## Y2CuGa (#225)
PET-OMAD-S (machine-learned potential) results
mean atomic volume: 21 Å3/atom

## LuFCl2 (C2/c)
PET-MAD-S 1.6 (machine-learned potential) results
mean atomic volume: 20 Å3/atom

## Ga5As2Sb3 (#166), on the lattice of In5As2Sb3
r2SCAN results
remark: doubtful: this method may have relaxed the cell to another structure than the given one
near-Fermi-level density of states (DOS, window half-width ≈ 0.2 eV): 0.504 states/eV per atom

## Mo2PtRh (#139)
PBEsol results
lowest zone-centre optic mode frequency (negative when imaginary): 126.7 cm-1
basal-plane resistivity due to electron-phonon scattering at 300 K: 12.43 μΩ cm
e-ph resistivity at 300 K (I ∥ c): 16.94 μΩ cm
λ_ep: 0.551
conduction-electron mean free path at 300 K: 7.102 nm

## Mg2PbSiP4 (#82)
PBEsol results
hole effective mass (harmonic mean over directions): 0.297 mₑ
polycrystalline shear modulus in the Voigt-Reuss-Hill approximation: 26.51 GPa
VRH-averaged elastic modulus E: 69.73 GPa
elastic tensor component C11: 90.67 GPa
elastic tensor component C12: 49.14 GPa

## TaNbBi2 (Pmm2), +1% biaxial strain in the (010) plane
MS2 results
calculated energy gap: 0.0 eV

## YTi2N3 (#139), on the lattice of YZr2N3
HSE06 results
near-Fermi-level density of states (DOS, window half-width ≈ 0.2 eV): 0.298 states/eV per atom

## Ga2SeS (P3m1), +1.5% uniaxial strain along [1-100]
vdW-DF2 results
lowest zone-centre optic mode frequency (negative when imaginary): 18.56 cm-1